## LiAgIn2Te4 (I-42m)
HSE06 results
calculated band gap: 1.22 eV

## RbAgS (I4/mmm)
HSE06 results
calculated band gap: 2.65 eV

## sodium tetrahydridogallate (I-4, no. 82)
HSE06 results
calculated band gap: 5.94 eV

## CeTh3O8 (Cmmm)
r2SCAN results
calculated band gap: 2.11 eV

## HgTlSi5As3 (P3m1)
r²SCAN+rVV10 results
calculated band gap: 0.00 eV

## SrFe2Si2 (I4/mmm, no. 139)
r2SCAN results
calculated band gap: 0.00 eV

## SnGe2Br4 (P-3m1, no. 164)
HSE06 results
calculated band gap: 0.69 eV

## Si3O4(OH)4 (C2, no. 5)
DD-r²SCANH results
calculated band gap: 10.53 eV

## Tl2AlF5 (Cmcm)
r2SCAN results
calculated band gap: 4.29 eV

## LiSrC2N (P1)
HSE06 results
calculated band gap: 3.39 eV

## L12 TaRh3 (Pm-3m, no. 221)
PBE results
calculated band gap: 0.00 eV

## lithium cobalt orthosilicate (Pmn21, no. 31)
r²SCAN+U results
calculated band gap: 3.83 eV

## Si5Te8I2Br2 (P1)
r²SCAN+D4 results
calculated band gap: 0.99 eV

## Fe2WO6 (I4122, no. 98)
PBE results
calculated band gap: 0.96 eV

## ScCoPb (P63/mmc)
r2SCAN results
calculated band gap: 0.00 eV

## Li2TiF6 (Fddd)
r2SCAN results
calculated band gap: 5.32 eV

## CuZn2GaTe4 (I-42m, no. 121)
HSE06 results
calculated band gap: 1.77 eV

## Sr3In (Fm-3m, no. 225)
r2SCAN results
calculated band gap: 0.00 eV

## Sm2Ni2Zn (Immm, no. 71)
PBE results
remark: 4f levels left out
calculated band gap: 0.00 eV

## ε-titanium(II) hydride (I4/mmm, no. 139)
HSE06 results
calculated band gap: 0.00 eV
measured: TiH2 (phase not stated): band gap = 0 eV (a metal, no gap)

## manganese diantimonide (I4/mcm, no. 140)
r2SCAN results
calculated band gap: 0.00 eV

## Ba2MnIF5 (C2/m, no. 12)
HSE06 results
calculated band gap: 5.19 eV

## NaTl2InF6 (Fm-3m, no. 225)
an optimally tuned hybrid with spin-orbit coupling results
calculated band gap: 7.66 eV

## TlAuBr3 (I4/mmm, no. 139)
HSEsol results
calculated band gap: 0.69 eV

## NaCaLaSb2 (P3m1, no. 156)
HSE06 results
calculated band gap: 1.34 eV

## Sc2O2Se (P63/mmc, no. 194)
an optimally tuned hybrid with spin-orbit coupling results
calculated band gap: 2.61 eV

## Cs3FeAuO4 (C2/c, no. 15)
r2SCAN results
calculated band gap: 1.08 eV

## LiCrH2O (Imm2, no. 44)
r2SCAN results
calculated band gap: 0.91 eV

## Sc4OsBrCl3 (P-1)
HSEsol results
calculated band gap: 1.36 eV

## K2PdClF3 (Amm2, no. 38)
GW (G₀W₀@HSE06) results
calculated band gap: 5.43 eV

## Cs2AgTaS4 (Fddd, no. 70)
HSE06 results
calculated band gap: 3.50 eV

## PdPtI8 (I41, no. 80)
r²SCAN+rVV10 results
calculated band gap: 0.51 eV